Crystal & Symmetry & Method & Result \\
\hline
NpTl₃Li₂S₆ & C2/m & r²SCAN & shortest Np–S bond length 2.49 angstrom; shortest Li–S bond length 2.67 angstrom; shortest Tl–S bond length 3.05 angstrom \\
Ba2AuHfSe5 & Cmc21 & r2SCAN+rVV10 & shortest Au–Se bond length 2.45 angstrom; shortest Hf–Se bond length 2.59 angstrom; shortest Ba–Se bond length 3.19 angstrom \\
silver indium sulfide (AgInS₂) & P3m1 & r2SCAN+rVV10 & shortest In–S bond length 2.37 angstrom; shortest Ag–S bond length 2.48 angstrom \\
KZnUN3 & P21/m & r²SCAN & shortest Zn–N bond length 1.96 angstrom; shortest U–N bond length 2.14 angstrom; shortest K–N bond length 2.72 angstrom \\
NiCuO₂ & C2/m & r2SCAN+U & shortest Cu–O bond length 1.96 angstrom; shortest Ni–O bond length 2.06 angstrom \\
TlLiTeS₃ & Cmcm & r²SCAN & shortest Li–S bond length 2.41 angstrom; shortest Te–S bond length 2.67 angstrom; shortest Tl–S bond length 3.13 angstrom \\
Ni₂Sc₃Y & C2/m & r²SCAN & dNN(Ni–Ni) 2.35 angstrom; shortest Sc–Ni bond length 2.45 angstrom; shortest Y–Ni bond length 2.89 angstrom \\
La₂SrAs₂ & P4/mbm & r2SCAN+rVV10 & shortest La–As bond length 3.11 angstrom; shortest Sr–As bond length 3.15 angstrom \\
HgLi₂I₄ & I-42m & r2SCAN+rVV10 & shortest Li–I bond length 2.74 angstrom; shortest Hg–I bond length 2.83 angstrom \\
ZnCaKF₆ & Imma & r²SCAN & shortest Zn–F bond length 1.87 angstrom; shortest Ca–F bond length 2.21 angstrom; shortest K–F bond length 2.66 angstrom \\
AlRb₃S₃ & C2/m & r2SCAN+rVV10 & shortest Al–S bond length 2.23 angstrom; shortest Rb–S bond length 3.19 angstrom \\
Sr3Y4Te8 & C2/m & r2SCAN+rVV10 & shortest Y–Te bond length 3.06 angstrom; shortest Sr–Te bond length 3.16 angstrom \\
HfPaNa₂Te₄ & P2/m & r2SCAN+rVV10 & shortest Hf–Te bond length 2.95 angstrom; shortest Pa–Te bond length 3.08 angstrom; shortest Na–Te bond length 3.10 angstrom \\
GdFrTe₂ & R-3m & r2SCAN+rVV10 & shortest Gd–Te bond length 3.13 angstrom; shortest Fr–Te bond length 3.85 angstrom \\
CrMo₂V₅ & Pbam & r²SCAN & shortest V–Mo bond length 2.50 angstrom; shortest V–Cr bond length 2.52 angstrom; dNN(V–V) 2.52 angstrom \\
RhKRb₂H₆ & Fm-3m & r²SCAN & shortest Rh–H bond length 1.67 angstrom; shortest K–H bond length 2.61 angstrom; shortest Rb–H bond length 3.06 angstrom \\
Ni₂Co₅Fe & I4/mmm & r²SCAN & dNN(Co–Co) 2.46 angstrom; shortest Fe–Co bond length 2.46 angstrom; dNN(Ni–Ni) 2.46 angstrom \\
PuScRb₂Te₄ & P2/m & r2SCAN+rVV10 & shortest Sc–Te bond length 2.98 angstrom; shortest Pu–Te bond length 3.13 angstrom; shortest Rb–Te bond length 3.55 angstrom \\
FrHS₂O₇ & P-1 & r²SCAN & shortest H–O bond length 1.02 angstrom; shortest S–O bond length 1.42 angstrom; shortest Fr–O bond length 3.18 angstrom \\
Co₂NbSc₂ & Immm & r²SCAN & dNN(Co–Co) 2.24 angstrom; shortest Nb–Co bond length 2.42 angstrom; shortest Sc–Co bond length 2.82 angstrom \\
Tm₂Ba₃O₅F₂ & I4/mmm & r²SCAN & shortest Tm–O bond length 2.11 angstrom; shortest Tm–F bond length 2.42 angstrom; shortest Ba–O bond length 2.68 angstrom \\
Sc₅As₄Se & I4/m & r²SCAN & shortest Sc–As bond length 2.69 angstrom; shortest Sc–Se bond length 2.73 angstrom \\
Cu₅Ca & P6/mmm & r²SCAN & dNN(Cu–Cu) 2.47 angstrom; shortest Ca–Cu bond length 2.92 angstrom \\
ZnPt₃SrB & P6/mmm & r²SCAN & shortest Pt–B bond length 2.20 angstrom; shortest Pt–Zn bond length 2.66 angstrom; shortest Sr–Pt bond length 3.18 angstrom; shortest Sr–Zn bond length 3.25 angstrom \\